{"formula": "amorphous oxide with a metal composition of In:Ga:Zn = 2:1:3", "case": "Zn atom (bonded to 4 O; 3.73 Å from the defect) at interstitial H (charge -1; as a hydroxyl; nearest metals Zn at 2.2 Å, In at 2.4 Å, In at 2.6 Å, Zn at 2.7 Å and Zn at 2.8 Å)", "xc": "r2SCAN", "remark": "such values missed their lab check; a learned potential made the glass; it may ionize in a larger cell; metals trap two of the electrons, and in HSE06 such forms are almost never as stable as charge +1", "zinc-67 quadrupolar coupling C_Q [MHz]": -24.7, "EFG asymmetry parameter η": 0.88}
{"formula": "a-GaZnO (Ga:Zn = 1:2)", "case": "Zn atom (bonded to 4 O at 1.93 to 2.09 Å) (the lower in coupling of 2 such), quenched sample no. 7, free of defects", "xc": "r2SCAN", "remark": "such values missed their lab check; a learned potential made the glass", "zinc-67 quadrupolar coupling C_Q [MHz]": -16.8, "EFG asymmetry parameter η": 0.48}
{"formula": "amorphous In-Zn oxide (In:Zn = 1:5)", "case": "Zn atom (bonded to 4 O; 3.78 Å from the defect) at interstitial H (charge -1; as H on metal; nearest metals Zn at 1.7 Å, Zn at 1.8 Å, Zn at 2.2 Å, Zn at 2.7 Å and Zn at 2.7 Å)", "xc": "LAK on r2SCAN geometries", "remark": "such values missed their lab check; a learned potential made the glass; usually not the lowest form at this charge", "zinc-67 quadrupolar coupling C_Q [MHz]": 10.1}
{"formula": "a-GaZnO (Ga:Zn = 1:5)", "case": "Zn atom (bonded to 4 O; 3.77 Å from the defect) at interstitial H (charge +1; as a hydroxyl; nearest metals Zn at 2.5 Å, Ga at 2.5 Å, Zn at 2.5 Å, Zn at 2.6 Å and Zn at 2.7 Å)", "xc": "LAK on r2SCAN geometries", "remark": "such values missed their lab check; a learned potential made the glass", "zinc-67 quadrupolar coupling C_Q [MHz]": -16.3}
{"formula": "amorphous oxide with a metal composition of In:Ga:Zn = 1:3:6", "case": "Zn atom (bonded to 4 O; 3.07 Å from the defect) at interstitial H (charge +1; as a hydroxyl; nearest metals Zn at 2.3 Å, Zn at 2.4 Å, Ga at 2.5 Å, Zn at 2.6 Å and Ga at 2.7 Å)", "xc": "HSE06 on r2SCAN geometries", "remark": "such values missed their lab check; a learned potential made the glass", "zinc-67 quadrupolar coupling C_Q [MHz]": -16.3}
{"formula": "a-InZnO (In:Zn = 5:1)", "case": "Zn atom (bonded to 4 O; 2.97 Å from the defect) at an O vacancy holding two H (charge +2; as one H on metal and a hydroxyl; the missing O was bonded to 3 In; nearest metals In at 2.0 Å, In at 2.3 Å, In at 2.7 Å, Zn at 2.8 Å and In at 3.5 Å)", "xc": "LAK on r2SCAN geometries", "remark": "such values missed their lab check; a learned potential made the glass", "zinc-67 quadrupolar coupling C_Q [MHz]": -25.1}
{"formula": "a-GaZnO (Ga:Zn = 2:1)", "case": "Zn atom (bonded to 4 O; 3.98 Å from the defect) at an O vacancy holding two H (charge 0; as two H on metals; the missing O was bonded to 2 Ga and 1 Zn; nearest metals Ga at 1.7 Å, Zn at 1.8 Å, Ga at 2.1 Å, Ga at 3.0 Å and Ga at 3.3 Å)", "xc": "LAK on r2SCAN geometries", "remark": "such values missed their lab check; a learned potential made the glass", "zinc-67 quadrupolar coupling C_Q [MHz]": 32.0}
{"formula": "amorphous oxide with a metal composition of In:Ga:Zn = 1:1:4", "case": "Zn atom (bonded to 4 O; 3.84 Å from the defect) at interstitial H (charge -1; as H on metal; nearest metals Zn at 1.6 Å, Zn at 1.8 Å, Zn at 2.7 Å, Zn at 3.0 Å and Ga at 3.1 Å)", "xc": "HSE06 on r2SCAN geometries", "remark": "such values missed their lab check; a learned potential made the glass; usually not the lowest form at this charge", "zinc-67 quadrupolar coupling C_Q [MHz]": -20.7}
{"formula": "a-InZnO (In:Zn = 1:3)", "case": "Zn atom (bonded to 4 O; 2.44 Å from the defect) (the higher in coupling of 2 such) at an O vacancy holding two H (charge +2; as one H on metal and a hydroxyl; the missing O was bonded to 3 In and 1 Zn; nearest metals Zn at 1.7 Å, In at 2.0 Å, In at 2.6 Å, In at 3.0 Å and In at 3.6 Å)", "xc": "LAK on r2SCAN geometries", "remark": "such values missed their lab check; a learned potential made the glass", "zinc-67 quadrupolar coupling C_Q [MHz]": 25.5}
{"formula": "amorphous oxide with a metal composition of In:Ga:Zn = 4:1:1", "case": "Zn atom (bonded to 4 O at 1.91 to 2.08 Å), quenched sample no. 5, free of defects", "xc": "r2SCAN", "remark": "such values missed their lab check; a learned potential made the glass", "zinc-67 quadrupolar coupling C_Q [MHz]": 23.2, "EFG asymmetry parameter η": 0.68}
{"formula": "amorphous In-Zn oxide (In:Zn = 1:2)", "case": "Zn atom (bonded to 4 O; 3.38 Å from the defect) at interstitial H (charge -1; as a hydroxyl; nearest metals Zn at 2.5 Å, Zn at 2.7 Å, In at 2.8 Å, Zn at 2.8 Å and In at 3.1 Å)", "xc": "HSE06 on r2SCAN geometries", "remark": "such values missed their lab check; a learned potential made the glass; it may ionize in a larger cell; metals trap two of the electrons, and in HSE06 such forms are almost never as stable as charge +1; includes a lasting rearrangement of the glass", "zinc-67 quadrupolar coupling C_Q [MHz]": 28.5}
{"formula": "amorphous In-Ga-Zn oxide (In:Ga:Zn = 1:4:1)", "case": "Zn atom (bonded to 4 O; 3.65 Å from the defect) at an O vacancy with one H 3.1 Å away (charge -1; as H on metal; the missing O was bonded to 3 Ga; the metals nearest to the vacant site are Ga at 1.6 Å, Ga at 2.3 Å, Ga at 2.6 Å, Ga at 3.0 Å and Zn at 3.2 Å)", "xc": "r2SCAN", "remark": "such values missed their lab check; a learned potential made the glass; it may ionize in a larger cell; metals trap two of the electrons, and in HSE06 such forms are almost never as stable as charge +1; includes a lasting rearrangement of the glass", "zinc-67 quadrupolar coupling C_Q [MHz]": -10.8, "EFG asymmetry parameter η": 0.84}
{"formula": "a-InZnO (In:Zn = 2:1)", "case": "Zn atom (bonded to 5 O; to 4 O without the defect; 2.88 Å from the defect) at interstitial H (charge -1; as a hydroxyl; nearest metals Zn at 2.4 Å, Zn at 2.7 Å, Zn at 2.7 Å, In at 2.8 Å and In at 2.9 Å)", "xc": "LAK on r2SCAN geometries", "remark": "such values missed their lab check; a learned potential made the glass; it may ionize in a larger cell; metals trap two of the electrons, and in HSE06 such forms are almost never as stable as charge +1; includes a lasting rearrangement of the glass", "zinc-67 quadrupolar coupling C_Q [MHz]": 17.7}
{"formula": "amorphous Ga-Zn oxide (Ga:Zn = 5:1)", "case": "Zn atom (bonded to 4 O; 3.74 Å from the defect) at an O vacancy holding one H (charge -1; as H on metal; the missing O was bonded to 3 Ga; nearest metals Ga at 1.6 Å, Ga at 1.7 Å, Ga at 2.1 Å, Ga at 3.2 Å and Ga at 3.6 Å)", "xc": "HSE06 on r2SCAN geometries", "remark": "such values missed their lab check; a learned potential made the glass; metals trap two of the electrons; the sign means little, as η is near 1", "zinc-67 quadrupolar coupling C_Q [MHz]": -18.1}
{"formula": "amorphous oxide with a metal composition of In:Ga:Zn = 2:3:1", "case": "Zn atom (bonded to 4 O; 1.46 Å from the defect) at an O vacancy with one H 3.9 Å away (charge -1; as H on metal; the missing O was bonded to 1 In, 2 Ga and 1 Zn; the metals nearest to the vacant site are Zn at 1.5 Å, Ga at 1.8 Å, Ga at 2.1 Å, Zn at 2.6 Å and In at 3.6 Å)", "xc": "HSE06 on r2SCAN geometries", "remark": "such values missed their lab check; a learned potential made the glass; metals trap two of the electrons, and in HSE06 such forms are almost never as stable as charge +1", "zinc-67 quadrupolar coupling C_Q [MHz]": 6.9}
{"formula": "amorphous oxide with a metal composition of In:Ga:Zn = 1:3:2", "case": "Zn atom (bonded to 4 O; 3.92 Å from the defect) at interstitial H (charge -1; as H on metal; nearest metals Ga at 1.8 Å, In at 2.1 Å, Ga at 2.5 Å, Zn at 2.6 Å and Ga at 2.6 Å)", "xc": "LAK on r2SCAN geometries", "remark": "such values missed their lab check; a learned potential made the glass; usually not the lowest form at this charge", "zinc-67 quadrupolar coupling C_Q [MHz]": 28.5}